non-crystalline In–Ga–Zn oxide with [In]:[Ga]:[Zn] = 5:1:6, Zn atom (bonded to 4 O and 1 H; to 5 O without the defect; 1.93 Å from the defect) at interstitial H (charge -1; as H on metal; nearest metals Zn at 1.7 Å, Zn at 1.9 Å, In at 2.3 Å, Zn at 2.5 Å and Zn at 3.1 Å); DFT (r2SCAN) (remark: not checked against measurements; a learned potential made the glass; usually not the lowest form at this charge; includes a lasting rearrangement of the glass; without the cell's charged background, about 0.2 eV higher per unit of positive charge; with the core hole its sign may differ); initial-state Zn 1s binding-energy shift (relative to its element's mean in the defect-free film): 0.67 eV; initial-state Zn 1s binding-energy shift (relative to the same atom without the defect): 0.60 eV
rock-salt-structured MgO with Mg-site Zn substitution (8 in 16 f.u.), one SQS realization, zero-stress geometry, s.g. P1, a ≤ b ≤ c in pseudocubic notation; DFT (LDA) (remark: not checked against measurements); lattice constant a: 4.189 Å; lattice constant b: 4.191 Å; lattice constant c: 4.191 Å; volume per formula unit: 18.39 Å³; largest deviation of a cell angle from 90°: 0.1 degrees
non-crystalline In–Ga–Zn oxide with [In]:[Ga]:[Zn] = 5:1:3, Zn atom (bonded to 3 O; to 4 O without the defect; 2.59 Å from the defect) at an O vacancy (charge 0; the missing O was bonded to 2 In, 1 Ga and 1 Zn; nearest metals In at 1.7 Å, In at 1.9 Å, Zn at 2.6 Å, Ga at 3.2 Å and Ga at 3.3 Å); DFT (r2SCAN) (remark: not checked against measurements; a learned potential made the glass; with the core hole its sign may differ); initial-state Zn 1s binding-energy shift (relative to its element's mean in the defect-free film): 0.88 eV; initial-state Zn 1s binding-energy shift (relative to the same atom without the defect): 0.41 eV
monoclinic HfO₂, Fe interstitial, minimum-energy configuration at every charge state; DD-r2SCAN (remark: the supercell may bias an open shell's anisotropy; not checked against measurements); slope of the formation energy with tensile biaxial strain in the (001) plane (charge +3, Fermi level at the valence band top): -137 meV/%; slope of the formation energy with tensile strain under uniaxial stress along [100] (charge +3, Fermi level at the valence band top): 14 meV/%